Simulation summary

## ordered Sn0.5Ge0.5Sb2Te4, sheet, +2% in-plane biaxial strain
DFT (PBEsol) results
remark: doubtful: the gap is so narrow that the bands may be inverted
CBM effective mass: 0.10 mₑ

## ZrGe2O6 in #21
mBJ results
CBM effective mass: 2.01 mₑ

## delafossite ScCuO2 in R-3m
DFT (PBE) results
CBM effective mass: 0.66 mₑ

## AgHgAsS3 in #9, ε_biax = -4.5% in the (001) plane
DFT-LDA results
CBM effective mass: 0.75 mₑ

## YNbO4 in #115, at p = 5 GPa
SCAN results
remark: doubtful
CBM effective mass: 0.68 mₑ

## Pb3Ge2Te5 in #166, ε_biax = -1% in the (10-10) plane
DFT (PBEsol) results
remark: doubtful
CBM effective mass: 0.11 mₑ

## GeTiO4 in #149, ε_biax = -1% in the (0001) plane
AM05 results
CBM effective mass: 1.66 mₑ

## ScAgI4 in P2/m
r2SCAN+rVV10 results
remark: doubtful
CBM effective mass: 1.17 mₑ

## Na3BiSe3 in #198, at p = 2 GPa
r2SCAN meta-GGA results
CBM effective mass: 0.85 mₑ

## Rb2SeCl3I3 in #160
DFT-LDA results
CBM effective mass: 0.39 mₑ

## ferroelectric LiTaO3
PW91 results
CBM effective mass: 1.05 mₑ

## HfSiC2 in #160
BLYP results
CBM effective mass: 0.63 mₑ